{"formula": "H2O2/(2×2)-O/Ir(111) with a quarter monolayer of fcc-site O", "case": "coverage 0.98 per nm², intact", "xc": "r2SCAN+rVV10", "remark": "at best metastable, as a reacted form is lower in r2SCAN+rVV10", "minimum O-Ir distance between adsorbate O and surface Ir [angstrom]": 2.19, "shortest hydrogen-to-acceptor distance, O-H···O, with the H from the adsorbate [angstrom]": 1.86, "maximum adsorption-induced O–H bond length change [angstrom]": 0.015, "largest change in O-O bond length on adsorption [angstrom]": 0.010}